Calculated properties

With r²SCAN, we obtain for Al4Zr3O12 in P4/nbm a density of 4.29 g/cm³, an energy above competing phases of 93 meV/atom and a cohesive energy of 6.87 eV/atom.
Calculations on SrWON₂ in Pca2₁, #29 with r2SCAN+rVV10 yield a density of 8.16 g/cm³, an energy above competing phases of 7 meV/atom and a cohesive energy of 6.20 eV/atom.
Calculations on Ca₄ZrN₃ in P2₁/m, #11 with r²SCAN yield a density of 3.13 g/cm³, an energy above competing phases of 46 meV/atom, a cohesive energy of 4.72 eV/atom and a states at Fermi level of 0.27 per eV per atom.
Calculations on ZnAlBiTe in R3m, #160 with r2SCAN+rVV10 yield a density of 5.93 g/cm³, an energy above competing phases of 29 meV/atom and a cohesive energy of 2.86 eV/atom.
Calculations on Cs₂Si₂Te₂S₃ in P2₁3, #198 with r2SCAN+rVV10 yield a density of 3.33 g/cm³, an energy above competing phases of 41 meV/atom and a cohesive energy of 3.76 eV/atom.
Calculations on 2H-WS2 in P63/mmc with r2SCAN+rVV10 yield a density of 7.48 g/cm³, an energy above competing phases of 6 meV/atom and a cohesive energy of 5.76 eV/atom. In experiments on WS2 (P63/mmc), the density is 7.5 g/cm³ (hexagonal, 298 K) and the cohesive energy is 5.71 eV per atom (heats of formation).
With r²SCAN, we obtain for LiMgTi2NbC2O3 in R3m a density of 4.84 g/cm³, an energy above competing phases of 53 meV/atom, a cohesive energy of 6.32 eV/atom and a states at Fermi level of 0.15 per eV per atom.
With r2SCAN+rVV10, we obtain for Ge₁₀Se₃ in Im3̄, #204 a density of 5.38 g/cm³, an energy above competing phases of 33 meV/atom and a cohesive energy of 3.82 eV/atom.
Calculations on AlSb3 in P3m1 with r2SCAN+rVV10 yield a density of 5.35 g/cm³, an energy above competing phases of 111 meV/atom and a cohesive energy of 3.04 eV/atom.
With r²SCAN, we obtain for Fe₆Al₈Si₃Te₈ in P2/c, #13 a density of 4.89 g/cm³, an energy above competing phases of 112 meV/atom, a cohesive energy of 3.87 eV/atom and a states at Fermi level of 0.11 per eV per atom.
With r2SCAN+rVV10, we obtain for Tl3GeTe3 in R-3 a density of 7.18 g/cm³, an energy above competing phases of 33 meV/atom and a cohesive energy of 2.89 eV/atom. Experimentally, Tl3GeTe3 (P-1) has a density of 7.61 g/cm³ (experimental density, not X-ray).
With r2SCAN+rVV10, we obtain for Sc2SeS2 in Immm a density of 3.44 g/cm³, an energy above competing phases of 16 meV/atom and a cohesive energy of 5.58 eV/atom.
Calculations on PbSnTeSe in P4/nmm, #129 with r2SCAN+rVV10 yield a density of 7.26 g/cm³ and a cohesive energy of 3.38 eV/atom.
Calculations on Hf₃TiO₈ in P1̄, #2 with r²SCAN yield a density of 8.84 g/cm³, an energy above competing phases of 27 meV/atom and a cohesive energy of 7.53 eV/atom.
Calculations on Ti₂SnO₆ in P321, #150 with r²SCAN yield a density of 5.32 g/cm³, an energy above competing phases of 30 meV/atom and a cohesive energy of 6.11 eV/atom.
With r²SCAN, we obtain for Pd₇Ge in Fm3̄m, #225 a density of 11.44 g/cm³, an energy above competing phases of 48 meV/atom, a cohesive energy of 4.26 eV/atom and a states at Fermi level of 1.21 per eV per atom.
With r²SCAN, we obtain for LaLuWB₆ in Pbam, #55 a density of 9.17 g/cm³, an energy above competing phases of 52 meV/atom, a cohesive energy of 6.50 eV/atom and a states at Fermi level of 0.17 per eV per atom.
With r²SCAN, we obtain for Cu3In3Se2S4 in P-4m2 a density of 5.10 g/cm³, an energy above competing phases of 7 meV/atom and a cohesive energy of 3.59 eV/atom.
With r2SCAN+U, we obtain for K3MoO4 in P21/c a density of 3.12 g/cm³ and an energy above competing phases of 7 meV/atom.
With r2SCAN+rVV10, we obtain for Rb2Te5 in P212121 a density of 4.98 g/cm³, an energy above competing phases of 30 meV/atom and a cohesive energy of 2.64 eV/atom.
Calculations on LiCo4GaO8 in P63mc with r2SCAN+U yield a density of 5.91 g/cm³ and an energy above competing phases of 75 meV/atom.
Calculations on Sc₂Si₄O₁₁ in P1̄, #2 with r²SCAN yield a density of 3.22 g/cm³, an energy above competing phases of 33 meV/atom and a cohesive energy of 6.67 eV/atom.
With r²SCAN, we obtain for Li5Ta3O10 in P-1 a density of 6.37 g/cm³, an energy above competing phases of 40 meV/atom and a cohesive energy of 6.14 eV/atom.
With r²SCAN, we obtain for CsIr₃Te₈ in P1̄, #2 a density of 7.55 g/cm³, an energy above competing phases of 33 meV/atom and a cohesive energy of 3.78 eV/atom.